PtNi3Si2 (P-6m2, #187), P = 3 GPa; r2SCAN; volume change: -1.337 %
LaAlSe2 (Cm, #8), P = 6 GPa; HSE06 (remark: doubtful); theoretical E_gap: 0.71 eV
Lu2O2Cl5 (Cmmm, #65); MACE-MPA-0 (machine-learned potential) (remark: without LO-TO splitting); highest Γ-point phonon frequency: 443 1/cm
Zr3Sn (Cmcm); r2SCAN; formation energy: -0.40 eV/atom
Cr6Al2GaB6 (C2/m, #12), +3% biaxial strain parallel to (100); r2SCAN; lattice parameter a: 6.482 angstrom; b-axis length: 11.31 angstrom; length of lattice vector c: 4.248 angstrom; mass per unit volume: 5.662 g/cm³; nearest-neighbor distance averaged over all atoms: 2.025 angstrom; distance from aluminum to the closest atom in its first coordination shell: 2.323 angstrom
ZrNb2CrC4 (R3m); PBEsol; formation energy: -0.49 eV/atom
TiCo5 (F-43m); SevenNet-l3i5 (machine-learned potential); B_0: 194 GPa
ZnCd4S3Se2 (R3m, #160); PET-OMAD-S (machine-learned potential); elastic modulus C44: 15.77 GPa; Poisson's ratio (Hill): 0.358; polycrystalline longitudinal sound velocity: 4.017 km/s; v_t (polycrystal): 1.890 km/s; Debye temperature from elastic constants: 216.9 K
C3H3BrN2O3 (P21/m), at 2 GPa; r²SCAN+D3(BJ); theoretical E_gap: 3.09 eV
K2ZrF6 (P-62m, #189); PBEsol+SOC (remark: doubtful); reciprocal of the direction-averaged inverse hole effective mass: 7.692 mₑ
Y3Co7Pt2 (R-3m, #166); rev-vdW-DF2; DOS within ~0.4 eV of E_F: 1.254 states/eV per atom; spin polarization near the Fermi level: -50.08 %; largest single-site spin moment (m_max): 1.228 μ_B
CsKCa2P2 (P4mm, #99); WC; theoretical E_gap: 1.36 eV
Co4N (Pm-3m), at 12 GPa; r2SCAN; atomic volume: 9.7 Å³/atom
β-Sn (I41/amd), +2.4% uniaxial strain along [001]; WC; DOS within ~0.2 eV of E_F: 0.475 states/eV per atom; ⟨v_F⟩: 12.44 10⁵ m/s
Pd2Pt7AuAg (Cm, #8), +0.5% biaxial strain parallel to (010); r2SCAN; DOS within ~0.4 eV of E_F: 1.227 states/eV per atom; strain-induced change in total energy: 0.299 meV/atom; mean biaxial stress (tension positive): 0.552 GPa
Pb2HgSSe2 (Cmc21); r2SCAN; Hill shear modulus: 13.54 GPa; Young's modulus (Voigt–Reuss–Hill average): 34.12 GPa; Poisson's ratio (Hill): 0.261; polycrystalline longitudinal sound velocity: 2.320 km/s; v_t (polycrystal): 1.320 km/s
CuAuSn8 (C222), +1.6% biaxial strain in the (010) plane; optB86b-vdW; DOS within ~0.2 eV of E_F: 0.475 states/eV per atom
Zr2InN (P63/mmc), +1.6% biaxial strain in the (0001) plane; r2SCAN; atomic volume: 17.8 Å³/atom
NbWSe5 (P21/m); r²SCAN+rVV10; atomic volume: 22.0 Å³/atom
SnSi4C (P3m1), -2% biaxial strain in the (0001) plane; r²SCAN+rVV10; DOS within ~0.4 eV of E_F: 0.219 states/eV per atom; mean biaxial stress (tension positive): -3.093 GPa
TiCr2NbO8 (C222), at 1.5 GPa; r2SCAN; lattice parameter a: 5.372 angstrom; b-axis length: 9.463 angstrom; length of lattice vector c: 5.362 angstrom; mass per unit volume: 4.541 g/cm³; nearest-neighbor distance averaged over all atoms: 1.924 angstrom; distance from oxygen to the closest atom in its first coordination shell: 1.895 angstrom
Nb3Co3Pt2 (Pmm2, #25), at the lattice parameters of Mo3Co3Pt2; r2SCAN; DOS within ~0.2 eV of E_F: 0.776 states/eV per atom; spin polarization near the Fermi level: -7.58 %; largest single-site spin moment (m_max): 1.928 μ_B
Rb2ScSbTe4 (P2/m, #10); DD-r²SCANH; theoretical direct band gap: 1.776 eV
Lu3YO6 (R-3, #148); r2SCAN; theoretical E_gap: 4.38 eV
Pb2CdSnSe2S2 (Pm), +1.6% biaxial strain in the (100) plane; SOGGA11; strain-induced change in total energy: 2.307 meV/atom; mean biaxial stress (tension positive): 1.067 GPa
ZnWO4 (C2); WC (remark: doubtful: it includes the strain energy of another functional's geometry); formation energy: -1.90 eV/atom [observed: ZnWO4 (monoclinic, P2/c): formation enthalpy = -1273.8 kJ/mol (298 K)]
SrCuMnGe2 (I-4m2, #119), uniaxial strain ε = +2% along [001]; LDA; atomic volume: 17.8 Å³/atom
orthorhombic SrMoO3, +1.6% biaxial strain parallel to (001); LDA; DOS within ~0.4 eV of E_F: 0.385 states/eV per atom
SrNiPdSi (R3m); r2SCAN; DOS within ~0.2 eV of E_F: 0.528 states/eV per atom; ⟨v_F⟩: 6.069 10⁵ m/s
ZrMo2O8 (P-3m1, #164), P = 6 GPa; HSE06; theoretical direct band gap: 4.410 eV
CuGaSnSe4 (I-4), +2% biaxial strain in the (001) plane; r2SCAN; atomic volume: 25.7 Å³/atom
Ca2PtAu (Amm2, #38); optB88-vdW; DOS within ~0.2 eV of E_F: 0.357 states/eV per atom; ⟨v_F⟩: 6.689 10⁵ m/s